First-principles data

Crystal; Symmetry; System; Theory; Calculated E_gap [eV]
Ta4Ti2SnPb; C2; -; HSE06; 0.00
VNi; -; (110) thin film, ≈9-Å-thick layer, film plane {100} in the underlying cubic frame, outermost Ni exchanged for Co; HSE06; 0.00
Pd2Al; -; (001) film, about 15 Å thick, with Pt for the outermost Pd; HSE06; 0.00
tetragonal Ca₄PbTe₅; I4/mmm; -; r²SCAN+rVV10; 1.57
monoclinic Ge₂STe (110); P2₁/m; film thickness 16.4 Å; HSEsol+SOC; 0.93
orthorhombic PdAu₂Al₆ (001); Immm; film thickness 19.0 Å; optB86b-vdW; 0.00
Cd5SSe3Te; R3m; (11-20) surface, 4.3 Å film; HSE06; 2.79
tetragonal perovskite CsSrCl₃ (100); -; film thickness 7.8 Å; r²SCAN+D3(BJ); 5.60
MoRuGe; -; (112̄0) thin film, slab thickness of about 8 Å, indexed in the ordered cell, Ru atoms nearest the surface replaced with W; HSE06; 0.00
orthorhombic CuIn₂SbSe₂; F222; -; HSE06; 0.24
In3AlN2P2; Pm; -; HSE06; 0.22
SnPtO4; Cmmm; -; HISS; 2.76
orthorhombic Nb₂PdPtGe₂; Pmc2₁; -; HSE06; 0.00
cubic ScRhCuAl; F4̄3m; -; r2SCAN; 0.00
tetragonal CoPtNi₃Al₃ (110); P4mm; film thickness 4.0 Å; HSE06; 0.00
rhombohedral Ba₂SrCu₃As₃; R32; -; PBEsol; 0.00